Computed values

Task: estimate the r2SCAN result for ordered ZnSe0.8S0.2 [R3m, rhombohedral].
Answer: density 5.07 g/cm³, energy above competing phases 8 meV/atom and cohesive energy 2.90 eV/atom

Task: estimate the r2SCAN result for Pr2NiRu [P2_1/m, monoclinic].
Answer: density 7.95 g/cm³, energy above competing phases 16 meV/atom and states at Fermi level 0.45 per eV per atom

Task: estimate the r2SCAN result for ZrCu6Si2 [P-3m1, trigonal].
Answer: density 7.46 g/cm³, energy above competing phases 40 meV/atom, cohesive energy 4.53 eV/atom and states at Fermi level 0.34 per eV per atom

Task: estimate the r2SCAN result for Ti4PdCu [Cmmm].
Answer: density 6.39 g/cm³, energy above competing phases 10 meV/atom, cohesive energy 4.73 eV/atom and states at Fermi level 0.60 per eV per atom

Q: What does r2SCAN give for Y2S3 [Fddd]?
A: The density is 3.49 g/cm³, the energy above competing phases is 14 meV/atom and the cohesive energy is 5.82 eV/atom.
In experiments on Y2S3 (P21/m), the cohesive energy is 5.91 eV per atom (heats of formation). In experiments on Y2S3 (δ, P21/m), the density is 3.87 g/cm³.

Task: estimate the r2SCAN result for Nb2Cr2C3 [Cmcm, orthorhombic].
Answer: density 7.14 g/cm³, energy above competing phases 183 meV/atom, cohesive energy 6.29 eV/atom and states at Fermi level 0.38 per eV per atom

Q: What does r2SCAN+rVV10 give for Ca2Ga2O5 [Ima2]?
A: The density is 4.62 g/cm³, the energy above competing phases is 1 meV/atom and the cohesive energy is 5.44 eV/atom.

Task: estimate the r2SCAN+rVV10 result for Na2MgBr4 [Cmmm].
Answer: density 3.35 g/cm³, energy above competing phases 12 meV/atom and cohesive energy 3.18 eV/atom

Q: What does r2SCAN give for Ba4PtTi3O12 [R-3m, rhombohedral]?
A: The density is 6.61 g/cm³, the energy above competing phases is 3 meV/atom and the cohesive energy is 6.09 eV/atom.

Task: estimate the r2SCAN+U result for RaV4O10 [P-1, triclinic].
Answer: density 4.74 g/cm³ and energy above competing phases 30 meV/atom

Task: estimate the r2SCAN result for NdMnSi [P4/nmm, tetragonal].
Answer: density 6.00 g/cm³ and energy above competing phases -57 meV/atom

Q: What does r2SCAN give for Ir3Si2 [P-3m1]?
A: The density is 14.88 g/cm³, the energy above competing phases is -65 meV/atom and the states at Fermi level is 0.20 per eV per atom.
Experiment gives Ir3Si2 (hexagonal, P63/mmc) a density of 15.22 g/cm³.